Simulation summary

compound	symmetry	system	method	remark	result
TlSe-type GaInSe2	-	-	r²SCAN	-	cell volume per atom 25.8 A^3/atom
Zn3Cd2S2Se3	Imm2	-	LDA	doubtful: it includes the strain energy of another functional's geometry	formation energy from the elements -0.66 eV atom⁻¹
MgCd4Se5	R3m	-	PET-OMAD-S (machine-learned potential)	-	elastic stiffness coefficient c44 12.19 GPa; ν (Hill average) 0.372; longitudinal sound speed in the polycrystalline material 3.627 km/s; aggregate shear-wave velocity VS 1.637 km/s; Debye temperature ΘD from the average sound velocity 181.6 K
TaScB4	P6/mmm	lattice fixed to that of ScVB4	r²SCAN	-	electron-phonon resistivity at 300 K 6.0 micro-ohm cm
Al2CdZn2	I4/mmm	-	GGA-PBEsol	-	frequency of the lowest Γ-point optical mode (negative values denote imaginary frequencies) 57.71 cm^-1
Sn2Sr3BaS8	C2	-	GGA-PBEsol	-	mh* (harmonic average over directions) 0.683 m_0; shear modulus (VRH average) 16.18 GPa; Young's modulus (Voigt–Reuss–Hill average) 41.24 GPa; ω_max(Γ) of the simulation cell 351.0 cm^-1; ΔE_mix vs. Ama2 Sr2SnS4 and Ama2 Ba2SnS4 2.467 meV/atom; ν (Hill average) 0.274
Sc3Rh3FeCo2Cd3	Imm2	-	optB86b-vdW	-	D(E) averaged from about 0.4 eV below to about 0.4 eV above EF 0.876 states/eV per atom; spin polarization near EF -43.44 %; maximum local spin moment 2.416 μ_B
PtYP2	I-4m2	-	r²SCAN	-	electron-phonon resistivity at 300 K 29.8 micro-ohm cm
Mg3BAsO3	P63/mmc	-	r²SCAN	-	formation energy from the elements -2.11 eV atom⁻¹
Bi2Ag2RbNaK2	Pm	-	BLYP	-	cell volume per atom 37.6 A^3/atom
Al2GaB2P5	R3m	-	GGA-PBEsol	-	cell volume per atom 16.7 A^3/atom
AuZnSr4	P4/mmm	-	LDA	-	formation energy from the elements -0.24 eV atom⁻¹
L12 Pd3Co	-	-	PET-OMat-S (machine-learned potential)	-	ω_max(Γ) of the simulation cell 242.7 cm^-1
Al3Ir3TiHf2Mg3	Imm2	-	WC	doubtful: it includes the strain energy of another functional's geometry	ΔE_mix vs. F-43m MgTiIrAl and F-43m MgHfIrAl 0.904 meV/atom
Cs3H2F	P-3m1	-	r²SCAN	-	static k value 8.6
Mo2WSTe3Se2	Cm	-	rVV10	-	formation energy from the elements -0.38 eV atom⁻¹